| formula | space group | case | functional | remark | result |
|---|---|---|---|---|---|
| TaS2 | Pa-3 | - | rVV10 | - | N(E) within ~0.4 eV of E_F 0.949 states/eV per atom; ΔE relative to P42/mnm 244.7 meV per atom |
| Ir2Rh4Al3Ga3 | Pmmm | +0.8% uniaxial strain along [100] | r2SCAN+SOC | doubtful: the average over energy may be far from the value at the Fermi level itself, and can even change the other way | N(E) within ~0.4 eV of E_F 0.337 states/eV per atom |
| TaNbCN | No. 11 | - | GGA-PBEsol | - | N(E) within ~0.4 eV of E_F 0.321 states/eV per atom; E − E(C2/m ordering) -1.035 meV per atom |
| Sc6Cu2ZnAg3 | No. 107 | - | HSE | - | N(E) within ~0.4 eV of E_F 0.589 states/eV per atom |
| Pb2Bi2S5 | P-3m1 | - | r2SCAN+rVV10 | - | N(E) within ~0.4 eV of E_F 0.423 states/eV per atom |
| FeSn4 | No. 124 | - | WC | - | N(E) within ~0.4 eV of E_F 0.573 states/eV per atom |
| triiron boride (Fe3B) | No. 121 | -1.2% biaxial strain in the (100) plane | MVS | - | N(E) within ~0.4 eV of E_F 0.531 states/eV per atom; spin polarisation near the Fermi level -35.43 %; maximum atom-resolved spin moment 2.525 Bohr magnetons |
| Cr6Al2GaB6 | C2/m | - | r²SCAN | - | N(E) within ~0.4 eV of E_F 0.588 states/eV per atom |
| CaCu4Sb2 | No. 136 | - | TPSS | - | N(E) within ~0.4 eV of E_F 0.274 states/eV per atom |
| CuGa2Te4 | No. 5 | - | r²SCAN | - | N(E) within ~0.4 eV of E_F 0.525 states/eV per atom; E − E(I-42m ordering) 0.136 meV per atom |
| Hf3Co4Ge4 | No. 71 | - | r²SCAN | - | N(E) within ~0.4 eV of E_F 0.624 states/eV per atom; Hill shear modulus 101.3 GPa; E_VRH 256.7 GPa; Poisson's ratio (Voigt–Reuss–Hill average) 0.267; longitudinal sound velocity v_l (polycrystalline) 5.367 km/s; transverse elastic wave velocity in the polycrystal 3.026 km/s |
| NbNi3 | No. 11 | - | GGA-PBEsol | - | N(E) within ~0.4 eV of E_F 0.577 states/eV per atom |
| Fe2InSi | No. 123 | spins ferromagnetic | r²SCAN | doubtful: it relaxed to a cell whose proportions differ from the given one's by over 8% | N(E) within ~0.4 eV of E_F 0.583 states/eV per atom; spin polarisation near the Fermi level -55.38 %; maximum atom-resolved spin moment 2.045 Bohr magnetons |
| Ca4ZnCu5In2 | No. 38 | on the lattice of Ca4ZnCu5Al2 | GGA-PBEsol | - | N(E) within ~0.4 eV of E_F 0.446 states/eV per atom |
| Y2C3 | I-43d | at 8 GPa | vdW-DF3-opt1 | - | N(E) within ~0.4 eV of E_F 0.349 states/eV per atom |
| Cs2KVBr6 | No. 225 | no spin | r²SCAN | doubtful: the average over energy may be far from the value at the Fermi level itself, and can even change the other way | N(E) within ~0.4 eV of E_F 0.830 states/eV per atom |
| Nb8Ni3Pd | No. 12 | - | GGA-PBEsol | - | N(E) within ~0.4 eV of E_F 0.827 states/eV per atom; Hill shear modulus 68.37 GPa; E_VRH 184.0 GPa; Poisson's ratio (Voigt–Reuss–Hill average) 0.346; longitudinal sound velocity v_l (polycrystalline) 5.611 km/s; transverse elastic wave velocity in the polycrystal 2.725 km/s |
| Mg3MoN3 | No. 63 | +1.6% biaxial strain in the (001) plane, other dimensions held | GGA-PBEsol | - | N(E) within ~0.4 eV of E_F 0.156 states/eV per atom; E(ε) − E(0) 5.873 meV per atom; mean biaxial stress (tension positive) 5.030 GPa |
| Cu2HfZr2S8 | No. 12 | - | OFR2 | - | N(E) within ~0.4 eV of E_F 0.395 states/eV per atom |
| HfSc3Zn8 | P3m1 | - | r²SCAN | - | N(E) within ~0.4 eV of E_F 0.753 states/eV per atom |
| HfVPb3S10 | No. 156 | - | DFT-LDA | - | N(E) within ~0.4 eV of E_F 0.313 states/eV per atom; spin polarisation near the Fermi level 53.73 %; maximum atom-resolved spin moment 1.329 Bohr magnetons |
| PtPdV6Si4 | Pm | -3% uniaxial strain along [010] | HSE12s | - | N(E) within ~0.4 eV of E_F 0.453 states/eV per atom |
| Au9AlSn2 | No. 123 | - | SCAN | - | N(E) within ~0.4 eV of E_F 0.328 states/eV per atom |
| LaNi2S4 | No. 88 | spins alternating (110) planes | GGA-PBEsol | - | N(E) within ~0.4 eV of E_F 0.695 states/eV per atom; spin polarisation near the Fermi level -12.60 % |